{"compound": "MoOF4* → MoF4* + O* on Mo(110) already carrying 14.3 × 10¹⁴ Al adatoms/cm²", "system": "1.12 nm² cell", "method": "harmonic transition-state theory on r²SCAN+rVV10//rev-vdW-DF2", "remark": "the same calculation in rev-vdW-DF2 missed its lab check on clean surfaces' barriers; the barrier may be far too high, as the path may not begin at the reactant's lowest pose; the barrier may be far too high, as the top wasn't joined to the reactant; no saddle, as the path falls straight to the products; may be too fast, as any rise to the separated fragments isn't counted", "log10 of the reactive sticking coefficient at 300 °C": 0.0}
{"compound": "reaction Ru(EtCp)2* → Ru(EtCp)* + (EtCp)* on Ru(0001) precovered with 3.8 CO per nm²", "system": "1.59 nm² cell", "method": "harmonic transition-state theory on r²SCAN+rVV10//rev-vdW-DF2", "remark": "the same calculation in rev-vdW-DF2 missed its lab check on clean surfaces' barriers; any barrier to entering the layer is left out; the saddle is mainly another motion than the bond's breaking; may be too fast, as any rise to the separated fragments isn't counted", "log10 of the reactive sticking coefficient at 300 °C, neglecting site blocking by the layer": 0.0}
{"compound": "reaction RhCp(CO)2* → Rh(cyclo[CCHCHCHCH])(CO)2* + H* on Rh(100)", "method": "harmonic transition-state theory on rev-vdW-DF2", "remark": "this method missed its lab check on barriers", "log10 of the reactive sticking coefficient at 300 °C": 0.0}
{"compound": "reaction Ir(EtCp)(chd)* → Ir(cyclo[CH2CHCHCHCHCH])(EtCp)* + H* on Ir(111) precovered with 5.6 NH per nm²", "system": "1.61 nm² cell, chd: 1,3-cyclohexadiene", "method": "harmonic transition-state theory on RPBE//rev-vdW-DF2", "remark": "counts from the reactant's rearranged layer; the search may have missed a lower arrangement of the layer; any barrier to entering the layer is left out; may be too fast, as any rise to the separated fragments isn't counted", "log10 of the reactive sticking coefficient at 300 °C, neglecting site blocking by the layer": -21.3}